First-principles data

VCu3 (Pm-3m, cubic) by WC => energy of formation 0.25 eV per atom
Si2Ge3 (R3m) by PET-OMAD-S (machine-learned potential) => energy of formation 0.01 eV per atom
Th3S3H3IBr2 (Cm, monoclinic) by r2SCAN+rVV10 => energy of formation -1.77 eV per atom
In3AsS2 (Immm, orthorhombic) by DFT (PBEsol) => energy of formation -0.39 eV per atom